Calculated properties

When a sheet of Mo3S4Se2 is calculated with LDA (remark: doubtful), the IP is 5.7 eV.